First-principles data

formula  symmetry  case  method  density of states within about 0.4 eV of the Fermi level [states/eV per atom]
Y3GeTe2  #12  Y-site Lu (site 2 of 2), 1 out of 18  HSEsol  0.285
SnGe13 (tin germanide)  #44  neutral native Ge interstitial, simulation box of 28 atoms  PBEsol  0.274
Au-Ag compound Au5Ag  #38  neutral vacancy on the Au sublattice (site 2 of 5), simulation box of 36 atoms  r2SCAN  0.290
Nb-Ru compound Nb5Ru3  #123  neutral vacancy on the Ru sublattice (site 2 of 2), simulation box of 32 atoms  HSE06  0.695